Within r²SCAN+rVV10, SiH3(NiPr2) adsorbed on bare monoclinic HfO2(001) (coverage 0.95 per nm², intact) (remark: the surface is metastable, as it has a lower form; at best metastable, as a reacted form is lower in r2SCAN+rVV10; a bond of the surface opens) is found to have a d_min(Si_ads-Hf_surf) of 2.94 Å, a d_min(H_ads-Hf_surf) of 2.01 Å, a d_min(Si_ads-O_surf) of 1.68 Å, a largest Δd(Si-H) on adsorption of 0.147 Å and a largest Δd(Si-N) on adsorption of -0.030 Å.